First-principles data

time-dependent r2SCAN run on Cu2FeGeS4 [No. 31] finished: main peak position of the TDDFT energy-loss function = 19.8 eV
r2SCAN's harmonic phonons, and in part a learned potential's expansion of a structure that it relaxed and DFT didn't run on zircon-type ScAsO4 finished: ΔE_g(ZPR) with r²SCAN phonons = -642 meV, vibrational correction to the static bandgap at room temperature from r2SCAN lattice dynamics = -787 meV, dE_g/dT near 300 K (r2SCAN phonons) = -0.972 meV/K